DFT results

reaction Ru(cod)(CO)3* → Ru(cyclo[CCH2CH2CHCHCH2CH2CH])(CO)3* + H* on Ru(0001), cod: 1,5-cyclooctadiene by r2SCAN+rVV10//rev-vdW-DF2 (remark: the same calculation in rev-vdW-DF2 missed its lab check; a ligand is bound by another atom than usual) -> forward barrier E$_a$,fwd, referenced to the adsorbed reactant 0.35 eV
surface reaction CCCCHO_ads → CCCCO_ads + H_ads on single-crystal Mo(110) by r2SCAN+rVV10//rev-vdW-DF2 (remark: the same calculation in rev-vdW-DF2 missed its lab check) -> forward barrier E$_a$,fwd, referenced to the adsorbed reactant 1.30 eV
reaction acac* → CH3C(CH)O* + CH3CO* on Ir(111), acac: acetylacetonate by rev-vdW-DF2 (remark: this method missed its lab check) -> forward barrier E$_a$,fwd, referenced to the adsorbed reactant 0.39 eV